* tetragonal In$_3$As$_2$Sb (space group I-4m2): PET-OMAD-S (machine-learned potential) bulk modulus 48 GPa
* tetragonal Ti$_2$Ta$_2$NbRu$_5$ (space group P4/mmm): SevenNet-0 (machine-learned potential) bulk modulus 229 GPa
* bcc Co: SevenNet-0 (machine-learned potential) (remark: doubtful: the cell is unstable against strain in DFT) bulk modulus 84 GPa [measured: Co (hcp, P63/mmc): bulk modulus 191.4 GPa]
* tetragonal BaSnO$_2$ (space group P4mm): r2SCAN meta-GGA bulk modulus 49 GPa
* ZnGeO$_3$ ilmenite: r2SCAN meta-GGA bulk modulus 195 GPa
* Cd2ZnSTe2 (space group P3m1): RPBE bulk modulus 36 GPa
* Ru (space group Fm-3m): r2SCAN meta-GGA bulk modulus 335 GPa [measured: Ru (P63/mmc): bulk modulus 320.8 GPa (300 K)]
* monoclinic BaCaCd$_4$Sb$_4$ (space group P2/m): PET-OMat-S (machine-learned potential) bulk modulus 36 GPa
* orthorhombic Ni$_4$InGaZn$_2$ (space group Pmmm): PET-OMat-S (machine-learned potential) bulk modulus 138 GPa
* rhombohedral Ga$_5$P$_3$As$_2$ (space group R3m): GFN1-xTB (tight binding) bulk modulus 64 GPa
* Heusler Ru$_2$FeSn: GGA-PBEsol bulk modulus 224 GPa
* orthorhombic In$_2$GaSb$_2$As (space group Imm2): MACE-MPA-0 (machine-learned potential) bulk modulus 46 GPa
* rhombohedral Sn$_2$BiTaO$_6$ (space group R-3): GGA-PBE bulk modulus 73 GPa
* tetragonal CsKF$_2$ (space group P4/mmm): PET-MAD-S 1.6 (machine-learned potential) bulk modulus 25 GPa
* monoclinic CPb$_2$O$_6$ (space group C2): MACE-MPA-0+D3(BJ) (machine-learned potential) bulk modulus 76 GPa
* GaAs: GGA-PBEsol bulk modulus 71 GPa [measured: bulk modulus 75.5 GPa (zincblende, 300 K)]